First-principles data

| Formula | Space group | Case | Method | Result |
|---|---|---|---|---|
| C6H6N2O4S | Cc | at 3 GPa | DFT (LDA) | calculated minimum direct band gap 2.436 eV |
| Pb2 S3 Sn1 | Pmmn, no. 59 | +1% equibiaxial strain in (001), other strain components zero | DFT-HSE06 | calculated minimum direct band gap 1.256 eV; E$_{strained}$ − E$_{unstrained}$ 1.937 meV per atom; mean in-plane normal stress in the tension-positive convention 1.202 GPa |